Y6SbP2Se3 (space group P-1), S substituting for P, 1 in 6 | HSE12s | N(E) within ~0.4 eV of EF: 0.297 states/eV per atom
Y₂AgZn₄Al₃ (space group C222) | DFT-PBEsol (remark: doubtful) | N(E) within ~0.4 eV of EF: 0.390 states/eV per atom
Pd₄Ag₅Sn₃ (space group P3m1), indium dopant on a tin site (next to 6 Ag and 6 Sn), 1 in 12 | DFT-PBEsol | N(E) within ~0.4 eV of EF: 0.372 states/eV per atom
SrCu₂O₃ (space group Cmmm), cadmium dopant on a strontium site, 1 in 6 | BLYP | N(E) within ~0.4 eV of EF: 0.337 states/eV per atom
ZrNi₅Si (space group P4/mmm) | DFT (r2SCAN) | N(E) within ~0.4 eV of EF: 0.322 states/eV per atom
HfZrCN (space group P4mm), neutral zirconium-on-hafnium antisite (next to 1 C and 5 N), 48-atom cell | hybrid DFT (HSE06) | N(E) within ~0.4 eV of EF: 0.196 states/eV per atom
A15 Ti₃Ir, zinc dopant on a titanium site, 8.33% Zn | DFT (r2SCAN) | N(E) within ~0.4 eV of EF: 1.088 states/eV per atom
Mn₆BGe₂ (space group P31m) | DFT-PBEsol | N(E) within ~0.4 eV of EF: 0.886 states/eV per atom | spin polarisation of the electronic states near the Fermi level: 45.10 % | largest local magnetic moment (spin contribution): 2.398 μ_B